Computed values

monoclinic RbTlBi2O4 in C2 / DFT (LDA) (remark: doubtful: it relaxed to a cell whose proportions differ from the given one's by over 8%) / cell volume per atom 19.6 Å³/atom
β-MnO2 in P42/mnm, neutral native oxygen interstitial, 24-atom cell, Mn-rich / DFT (LDA) (remark: doubtful: it includes the strain energy of another functional's geometry) / formation energy E_f 7.78 eV
tetragonal RbAgO in I4/mmm, cobalt on the silver site, 1 in 12 / DFT (LDA) (remark: doubtful: it includes the strain energy of another functional's geometry) / substitutional energy -0.08 eV
orthorhombic PdNiSi2 in Pmc21 / DFT-PBEsol / cell length a 3.372 Å / lattice constant b 5.842 Å / unit-cell parameter c 5.348 Å / theoretical density 6.976 g/cm³ / avg. NN distance r_NN 2.327 Å / shortest interatomic contact 2.304 Å
(001) FeSi-type RhSn surface, 5.1 Å film / DFT-PBEsol / work function 4.47 eV
rhombohedral SnSi4C5 in R3m, germanium on the silicon site (site 2 of 4), 1 in 12 / DFT-PBEsol / computed energy gap between occupied and unoccupied states 0.792 eV
rhombohedral SnSi3 in R3m, neutral copper in an interstitial position, 28-atom cell, Si-rich / AM05 / formation energy E_f 1.07 eV
HfO2, (001)-oriented film, about 8 Å thick, with Si for the outermost Hf / DFT (LDA) / conduction band minimum below the vacuum level 4.16 eV
(001) monoclinic Y5Ru2 surface in C2/c, 7.1 Å film / DFT-PBE (remark: doubtful: it includes the strain energy of another functional's geometry) / γ_surf 1.34 J m-2
trigonal Ti5NbN6 in P-3m1, carbon on the nitrogen site (site 2 of 3), 16.7% C / DFT-PBE / average DOS within approximately ±0.4 eV of the Fermi level 0.404 states/eV per atom
α-Hg2MoO4, isolated sheet, 1 layer / HSE06@PBE / computed energy gap 3.53 eV
NbW2SnS8 in P-6m2, neutral W vacancy, 36-atom cell / rSCAN / average DOS within approximately ±0.4 eV of the Fermi level 0.256 states/eV per atom